reaction CHC* → CH* + C* on Ru(0001) precovered with 3.9 CN per nm², slab cell with a surface area of 1.02 nm² by RPBE//rev-vdW-DF2 (remark: not checked against measurements) → reaction energy relative to isolated adsorbed species, without coadsorbate interactions 0.00 eV